amorphous 2:3:1 indium-gallium-zinc oxide, O atom (bonded to 2 In, 1 Ga and 1 Zn; 3.19 Å from the defect) at an O vacancy holding one H (charge +1; as H on metal; the missing O was bonded to 1 In and 2 Ga; nearest metals Ga at 2.0 Å, In at 2.0 Å, Ga at 2.4 Å, Ga at 3.5 Å and Zn at 3.5 Å) | DFT (r2SCAN) (remark: not checked against measurements; a learned potential made the glass; without the cell's charged background, about 0.2 eV higher per unit of positive charge; with the core hole its sign may differ) | initial-state O 1s binding-energy shift (relative to its element's mean in the defect-free film): 0.49 eV | initial-state O 1s binding-energy shift (relative to the same atom without the defect): -0.06 eV
hydroxylated m-ZrO₂(1̄11) with 2.3 terminal OH, 2.3 bridging OH and 2.3 adsorbed H₂O per nm², band of the O-H stretch of OH bonded to Zr (3 modes per cell), A_cell = 1.3 nm² | rev-vdW-DF2 (remark: such values missed their lab check in r2SCAN+rVV10) | harmonic wavenumber (intensity-weighted mean): 3666 cm-1